{"formula": "hafnium oxide", "sg": "Pca2_1, orthorhombic", "case": "aluminum substituting for hafnium complexed with hydrogen in an interstitial position, charge -1, spin 1/2, about C1 symmetry, nucleus: O with 4 Hf at 2.10 to 2.27 Å, 2.27 Å from the atom with the most spin", "xc": "PBEsol on HSE06 geometries", "remark": "this charge is never the stable one; the electron may be partly the host's own; the sign means little, as η is near 1", "eQV_zz/h at the ¹⁷O nucleus [MHz]": 1.00}
{"formula": "Nb at an Zr site in a-Zr41Si11N48", "case": "mean of the per-site values", "xc": "PBEsol on r²SCAN geometries", "remark": "not checked against measurements; a learned potential made the glass; sites were chosen for an easy hop of the host's atom", "defect-pair binding energy with a neighbouring V_Zr (positive: attractive, negative: repulsive) [eV]": 0.04}
{"formula": "a-InGaZnO (In:Ga:Zn = 2:3:1)", "case": "O atom (bonded to 1 In and 2 Ga at 1.86 to 2.24 Å), no defects, quench #3", "xc": "HSE06 on r²SCAN geometries", "remark": "such values missed their lab check; a learned potential made the glass", "¹⁷O quadrupolar coupling constant C_Q [MHz]": 5.18}
{"formula": "amorphous In-Ga oxide (In:Ga = 1:5)", "case": "O atom (bonded to 1 In and 2 Ga; 3.92 Å from the defect) at an O vacancy holding one H (charge -1; as H on metal; the missing O was bonded to 1 In and 2 Ga; nearest metals Ga at 1.3 Å, Ga at 1.8 Å, In at 2.4 Å, Ga at 3.1 Å and Ga at 3.6 Å)", "xc": "DFT (r2SCAN)", "remark": "not checked against measurements; a learned potential made the glass; the structure isn't a minimum in HSE06; it may ionize in a larger cell; metals trap two of the electrons, and in HSE06 such forms are almost never as stable as charge +1; without the cell's charged background, about 0.2 eV higher per unit of positive charge; with the core hole its sign may differ", "initial-state O 1s core-level binding energy shift relative to the O average in the defect-free film [eV]": 0.28, "initial-state O 1s core-level shift (CLS) from the same atom's binding energy in the pristine structure [eV]": -0.03}
{"formula": "zinc-blende SiGe", "sg": "F-43m", "case": "interstitial F next to interstitial O, an ordered alloy, charge 0, spin 1/2, about Cs symmetry, nucleus: Si with 4 Ge at 2.39 to 2.43 Å and 1 F at 2.70 Å, 6.13 Å from the atom with the most spin, mean of 2 alike", "xc": "DD-PBE0 on HSE06 geometries", "remark": "this charge is never the stable one; sensitive to the k-mesh; the isotropic part lacks core polarization", "²⁹Si isotropic hf coupling (Axx + Ayy + Azz)/3 [MHz]": -7.11, "anisotropic ²⁹Si hyperfine constant b (A∥ = a + 2b) [MHz]": -3.05}
{"formula": "reaction Si3H8* → SiH3SiH2* + SiH3* on Ni/Si-terminated NiSi(111) precovered with 1.9 (EtCp) per nm²", "case": "1.54 nm² of surface per periodic cell", "xc": "RPBE//rev-vdW-DF2", "remark": "the barrier may be too high, as the path starts above the reactants' lowest state; the saddle has no imaginary mode on a rigid slab; an earlier saddle may be higher", "reverse activation barrier from the separately adsorbed products [eV]": 2.34, "ETS − E(gas-phase reactant) [eV]": 1.39}
{"formula": "aluminum nitride", "case": "oxygen substituting for nitrogen complexed with a missing aluminum atom, -1 charge state, slightly distorted from Cs to C1 symmetry", "xc": "HSE06 at r²SCAN's lattice", "interatomic distance d_O–Al from the defect O, averaged over 3 adjacent Al atoms [Å]": 1.822}
{"formula": "regular O atom near the interface of SiO2 on 4H-SiC(1-100)", "case": "2.0 Å into the amorphous SiO2 from interface 1, total charge +1, reaction: among the atoms of H in a bond of the channel, a step that breaks C-H and forms O-H", "xc": "HSE06 + transition-state theory with a kT/h prefactor", "remark": "one path at one site in one model; a more direct path may be much lower; not checked against measurements", "log10(kf/s⁻¹) with zero-point energy correction at 125 °C": -6.9, "log10(kf/s⁻¹) with zero-point energy correction at 400 °C": 1.4}
{"formula": "iridium", "sg": "Fm-3m, cubic", "case": "molybdenum atoms randomly occupying iridium lattice sites, concentration of 12.0 per 100 host sites", "xc": "DFT-PBEsol", "crystallographic density Dx [g/cm³]": 21.1, "(V − V_perfect)/V_perfect at equal number of lattice sites (uncertainty ≥ 0.5 pp) [%]": 0.6}
{"formula": "polar orthorhombic (Pca21) Hf0.5Zr0.5O2 with Ba on 3.12% of the cation sites and compensating vacancies on 1.56% of the O sites", "case": "(111) film at -2% biaxial strain, one quasi-random Zr16Hf15BaO63 cell, uniform polarization reversal with oxygen crossing the cation planes, through Pbcm", "xc": "r²SCAN+rVV10", "remark": "this method missed its lab check; real films switch at far lower fields", "intrinsic coercive field from the maximum slope of the switching path, forward [MV/cm]": 15.7, "homogeneous-switching coercive field from the path's steepest slope, backward [MV/cm]": 17.9}
{"formula": "amorphous ternary oxide containing indium and zinc in a mole ratio of 1 to 5", "case": "O vacancy with one H 2.7 Å away (charge 0; as H on metal; the missing O was bonded to 1 In and 2 Zn; the metals nearest to the vacant site are In at 1.7 Å, Zn at 2.2 Å, Zn at 2.5 Å, Zn at 2.6 Å and Zn at 3.1 Å)", "xc": "DFT (r2SCAN)", "remark": "not checked against measurements; a learned potential made the glass; this form is never the stable one in HSE06", "second-moment width √M2 of the full In, Ga and H ESR hyperfine envelope [mT]": 426.4, "standard deviation of the full EPR spectrum due to In, Ga and H hyperfine splittings excluding the largest-contributing nucleus [mT]": 2.6, "fractional spin participation ratio in a supercell of approximately 150 atoms": 0.048}
{"formula": "unsupported (001) nanosheet comprising 3 cationic layers of orthorhombic Pca21-ZrO2", "case": "bare slab, polar direction along c", "xc": "one-shot HSE06 on r²SCAN+rVV10 orbitals and geometries", "remark": "not checked against measurements; includes the effect of the field from its faces' net charge; it may have no barrier to the lower form; only metastable", "surface excess energy per unit area relative to the parent crystal, averaged over both sides [J/m^2]": 2.066, "energy above the bulk monoclinic (P21/c) polymorph [meV per cation]": 1209.6}
{"formula": "α-quartz GeO2", "sg": "P3121", "case": "interstitial Si", "xc": "DD-RSH-CAM", "remark": "a lower state may be missing; the host's gap may be too wide; the guest may have taken a host atom's site; this method missed its lab check", "charge-state transition level (+4/+2) referenced to the VBM [eV]": 3.08}
{"formula": "amorphous ternary oxide containing indium and zinc in a mole ratio of 2 to 1", "case": "nearest metal to an H on metal at two interstitial H from a split H2 (charge 0)", "xc": "r²SCAN ΔSCF", "remark": "not checked against measurements; a learned potential made the glass", "mean Zn 2p core-level binding-energy shift over 4 Zn sites (relative to the Zn mean in the defect-free film) [eV]": 0.18, "minimum Zn 2p core-level binding-energy shift over 4 Zn sites (relative to the Zn mean in the defect-free film) [eV]": 0.06, "highest Zn 2p core-level shift among 4 Zn sites, relative to the mean Zn 2p binding energy of the defect-free film [eV]": 0.45, "1-sigma scatter of the Zn 2p core-electron binding energy shift (ΔCEBE) across 4 sites where the atom concerned is zinc [eV]": 0.18}
{"formula": "α-cristobalite SiO2(101) surface with 4.9 single silanol groups per nm²", "case": "loss peak (mostly the O-H stretch of hydrogen-bonded OH bonded to Si) in the infrared difference spectrum (after less before, reacting groups only, field normal to the surface, 20 cm-1 line width) of the step O-MoCl4* + H2O → O-MoCl3(OH)* + HCl (earlier: MoCl5 binds at O-H and loses Cl as HCl), cell covering 1.6 square nanometres", "xc": "r²SCAN+rVV10", "remark": "not checked against measurements; the product may have lower forms", "IIR lost per cell (one line of equal height) [km/mol]": 100}
{"formula": "Ru(10-10) + 2.2 Cl/nm² (adsorbed on the bare surface)", "case": "reaction 1/2 Cl2(g) → Cl(surface), simulation cell with a 0.92 nm² cross-section parallel to the surface", "xc": "RPBE//r²SCAN+rVV10", "remark": "r2SCAN+rVV10 missed its lab check; its electronic state is in doubt; r2SCAN+rVV10's magnetism here may be an artefact", "average reaction energy from zero to this coverage [eV]": -2.22, "interval-averaged reaction energy (coverage from 1.1/nm² to the current coverage) [eV]": -2.22}
{"formula": "(110)-oriented rutile SnO2 with a bare surface", "case": "reaction Sn(dmae)2* + Hdmae(g) → Sn(dmae)3* + H* (on O) (dmae = 2-dimethylaminoethoxide) at a top Sn atom (originally bonded to 5 O), simulation cell with a 1.29 nm² cross-section parallel to the surface", "xc": "ωB97M-V//r²SCAN+rVV10", "remark": "not checked against measurements; a state may be metastable; crowded by its periodic images; sensitive to the slab's thickness; the last uptake includes an O atom's return to its site", "ΔE_uptake of the ligand [eV]": -2.41}
{"formula": "a free-standing (100) film of 6 cation layers cut from polar orthorhombic (Pca21) Hf0.5Zr0.5O2", "case": "polar axis c, Hf and Zr in alternate planes, 1×2 cell, bare, doped with 1 La for Hf and 1 interstitial H per 51 Å² cell, dopants in the second cation layer at the face with the lower vacuum level before doping", "xc": "r²SCAN+rVV10", "remark": "not checked against measurements; includes a move of the H to the surface", "mean change on doping in the bond vectors of cation layer 1, counted from the face with the higher vacuum level before doping [Å]": 0.00, "mean change on doping in the bond vectors of cation layer 2, counted from the face with the higher vacuum level before doping [Å]": 0.01, "mean change on doping in the bond vectors of cation layer 3, counted from the face with the higher vacuum level before doping [Å]": 0.02, "mean change on doping in the bond vectors of cation layer 4, counted from the face with the higher vacuum level before doping [Å]": 0.08, "mean change on doping in the bond vectors of cation layer 5, counted from the face with the higher vacuum level before doping [Å]": 0.22, "mean change on doping in the bond vectors of cation layer 6, counted from the face with the higher vacuum level before doping [Å]": 0.24}
{"formula": "Ag at the Σ11 (113)[1-10] symmetric tilt grain boundary in fcc Rh", "case": "on Rh sites, solute coverage 1.19 atoms/nm²", "xc": "DFT (r2SCAN)", "d_min(Ag-Rh) [Å]": 2.75, "Bader charge qB of the Ag impurity [e]": 0.06, "additional expansion perpendicular to the boundary plane vs. the clean boundary [Å]": 0.02}
{"formula": "hydroxylated α-Al2O3(0001), with 15.3 bridging OH per nm²", "case": "C atom (in C4H13AlNO; bonded to 3 H and N; one of 2 alike) of the adsorbed product of the step O-AlH2(NEtMe2)* + H2O → O-AlH(OH)(NEtMe2)* + H2 (earlier: AlH3(NEtMe2) binds at O-H and loses H as H2), coverage 0.73 per nm²", "xc": "r²SCAN ΔSCF on r²SCAN+rVV10 geometries", "remark": "its lab check passed, but had no case like this; the product may have lower forms", "C 1s BE (vs. E_vac of the adsorbate-free surface, one-point calibration to experiment) [eV]": 289.80}
{"formula": "hexagonal La2O3(0001) hydroxylated to 10.0 OH/nm²", "case": "reaction O-H* + LaCp3 → O-La(C5H5)2* + CpH (first ligand exchange), cell cross-section 1.20 nm² parallel to the surface", "xc": "transition-state theory on r²SCAN+rVV10", "remark": "this method missed its lab check on barriers; a barrierless path may exist; a higher saddle may lie on the way; the products lie above the transition state", "log10 k (s⁻¹) for barrier crossing from the adsorbed state, 100 °C": 4.5, "log10 k (s⁻¹) for barrier crossing from the adsorbed state, 200 °C": 6.2, "log10 k (s⁻¹) for barrier crossing from the adsorbed state, 300 °C": 7.2, "log10 k (s⁻¹) for barrier crossing from the adsorbed state, 400 °C": 8.0}
{"formula": "GaMe3 adsorbed on bare Ge(111), with adatoms and rest atoms (2×2)", "case": "0.60 intact molecules per nm²", "xc": "RPBE-D3//r²SCAN+rVV10", "remark": "the same calculation in r2SCAN+rVV10 missed its lab check; at best metastable, as a reacted form is lower in r2SCAN+rVV10", "ΔE_ads (negative means binding) [eV]": -0.61}
{"formula": "Pd at the Mo(110)/α-quartz SiO2(0001) coincidence interface with O-terminated SiO2", "case": "substitutional at the most loosely packed Mo site, 1.19 nm² per solute, 17:6 supercell matching, rotation 4.7°, in-plane strain in SiO2 of -0.9% and -4.3%", "xc": "DFT (r2SCAN)", "remark": "not checked against measurements; an idealized interface, with no sites tried inside the SiO2; the partner has distorted", "segregation energy from substitutional solution in bulk molybdenum (negative when the solute is bound) [eV]": -0.25}
{"formula": "titanium silicon carbide", "sg": "P6_3/mmc, hexagonal", "case": "rhodium diffusing by the vacancy mechanism, Si-site substitutional–vacancy pair, vacancy also on the Si site", "xc": "DFT (r2SCAN)", "remark": "not checked against measurements; a lower path may be missing; activation energies built on it missed their lab check", "Em in the (001) plane [eV]": 0.74, "energy of the highest solute–vacancy exchange transition state above the lowest-energy solute–vacancy pair [eV]": 0.39}